DFT results

compound	space group	system	functional	result
SrCa5S6	C2/m	p-type carriers	r²SCAN+SOC	Seebeck coefficient at 300 K (doping 1e+18 per cm³) 530 μV/K; Seebeck coefficient at 300 K (doping 1e+19 per cm³) 334 μV/K; Seebeck coefficient at 300 K (doping 1e+20 per cm³) 161 μV/K; Seebeck coefficient at 300 K (doping 1e+21 per cm³) 59 μV/K
rhombohedral NdAl3(BO3)4	-	-	DFT (r2SCAN)	formation energy -3.06 eV/atom